Formula	Symmetry	System	Functional	Remark	Result
In5Cl2Br3	C2/m	-	optB88-vdW	doubtful	conduction-band effective mass 0.29 m₀
hafnium tantalum nitride (Hf2TaN3)	C2/m, monoclinic	-	hybrid DFT (HSE06)	-	electronic DOS in a window of about ±0.4 eV centered on the Fermi energy 0.268 states/eV per atom
TaWSi2C4	P3m1, trigonal	-	MS-PBEl	-	electronic DOS in a window of about ±0.2 eV centered on the Fermi energy 0.295 states/eV per atom
cesium sodium titanium telluride (Cs2Na2TiTe4)	C222, orthorhombic	-	r2SCANh	-	calculated direct gap E_g,dir 2.290 eV
cesium thallium gallium selenide (Cs2TlGaSe6)	Cm, monoclinic	-	DFT-PBEsol	doubtful: differences from other cells or methods may come from unequal k-meshes, smearings or other settings; without LO-TO splitting	highest phonon wavenumber at q = 0 (without LO–TO splitting) 190 cm^-1
Si3CO8	C2, monoclinic	-	SevenNet-0 (machine-learned potential)	-	enthalpy of formation -2.30 eV per atom
intermetallic HfIr	P4/mmm, tetragonal	lattice parameters set to NbIr values	hybrid DFT (HSE06)	-	electronic DOS in a window of about ±0.2 eV centered on the Fermi energy 0.548 states/eV per atom; Fermi-surface average of v_F 7.962 10⁵ m/s
Cu2HgIn2Se3S2	Cm, monoclinic	-	DFT-PBEsol	without LO-TO splitting	highest phonon wavenumber at q = 0 (without LO–TO splitting) 312 cm^-1
intermetallic Hf3Ru6InGa2	Immm, orthorhombic	-	DFT (r2SCAN)	-	enthalpy of formation -0.58 eV per atom
BaCoSO	P21/m, monoclinic	-	HSEsol	-	total magnetic moment per atom 0.00 Bohr magnetons per atom
TiPt2Se6	P-3m1	at 2 GPa	LDA (VWN)	-	electronic DOS in a window of about ±0.2 eV centered on the Fermi energy 0.274 states/eV per atom
VClBr3	Pmn21, orthorhombic	2 GPa	HSE06+D3(BJ)	-	volume per atom 27.5 Å³ per atom